## ErAuGe [P6₃mc], (101̄1)-oriented surface
r²SCAN results
specific surface energy: 1.4 J/m^2